Computed values

Calculations on Ni2InSn3 (Pn-3m) with r2SCAN+rVV10 yield an enthalpy of formation of -0.20 eV atom⁻¹.
Calculations on Sr2RuAlSe6 (Fm-3m) with OFR2 yield an enthalpy of formation of -0.83 eV atom⁻¹.
Calculations on trigonal WVS2Se2 (#156) with LAK (remark: doubtful: it includes the strain energy of another functional's geometry) yield an enthalpy of formation of -0.58 eV atom⁻¹.
Calculations on Y3In4Al2 (C2/m) with HSE06 yield an enthalpy of formation of -0.54 eV atom⁻¹.
With PBEsol, we obtain for EuMgAl3 (I-4m2) an enthalpy of formation of -0.25 eV atom⁻¹.
Calculations on orthorhombic CaAuO2 (#65) with GAM yield an enthalpy of formation of -1.22 eV atom⁻¹.
With optB88-vdW, we obtain for hexagonal PuRhAl (#189) (remark: not the ground state; doubtful: it includes the strain energy of another functional's geometry) an enthalpy of formation of -0.78 eV atom⁻¹.
With PBEsol, we obtain for trigonal InAl3N2P2 (#156) an enthalpy of formation of -0.45 eV atom⁻¹.
With HSE06+D3(BJ), we obtain for orthorhombic YSe5 (#63) (remark: doubtful: it includes the strain energy of another functional's geometry) an enthalpy of formation of -0.73 eV atom⁻¹.
Calculations on monoclinic Ca5BiPO2 (#8) with LDA (remark: doubtful: it includes the strain energy of another functional's geometry) yield an enthalpy of formation of -1.99 eV atom⁻¹.
Calculations on orthorhombic B6NAs5 (#25) with RPA@r2SCAN yield an enthalpy of formation of -0.06 eV atom⁻¹.
With PET-OMAD-S (machine-learned potential), we obtain for hexagonal La2Cu2PbSn (#187) an enthalpy of formation of -0.53 eV atom⁻¹.
With vdW-DF-cx, we obtain for Nb3Mn5Co3Ga (P3m1) (remark: doubtful: it includes the strain energy of another functional's geometry) an enthalpy of formation of -0.22 eV atom⁻¹.
Calculations on monoclinic In2Ge2Te7 (#12) with PBEsol yield an enthalpy of formation of -0.01 eV atom⁻¹.
Calculations on orthorhombic Ga4PAsSb2 (#38) with LDA yield an enthalpy of formation of -0.20 eV atom⁻¹.
With TM, we obtain for Be2Zn3Se3Te2 (R3m) (remark: doubtful: it includes the strain energy of another functional's geometry) an enthalpy of formation of -0.49 eV atom⁻¹.